crystal & space group & case & method & remark & net magnetic moment μ [Bohr magnetons per atom] & measured \\
\hline
Pb3MnV2O9 & Cmcm & - & PBE+U & - & 0.3 & - \\
rutile FeF2 & - & - & DFT (PBE) & doubtful: it relaxed to a cell whose proportions differ from the given one's by over 8% & 0.0 & FeF2 (amorphous): saturation moment per atom = 1.3 μB (film, approximate; saturated at high field, below 21 K, magnetization) \\
Mo3ReS8 & #187 & biaxially strained by -1% in the (0001) plane & PBE+D3(BJ) & - & 0.0 & - \\
Co4Zr4Si7 & #139 & - & DFT (PBE) & - & 0.0 & - \\
Cu2MnSnTe4 & #121 & - & DFT (PBEsol) & - & 0.6 & - \\
NaMnP & #129 & biaxially strained by -1.5% in the (100) plane & DFT (PBEsol) & - & 0.4 & - \\
HfNb2TiO8 & #35 & biaxially strained by +4.5% in the (010) plane & LAK & - & 0.2 & - \\
VNbO4 & #44 & - & DFT (PBEsol) & - & 0.3 & - \\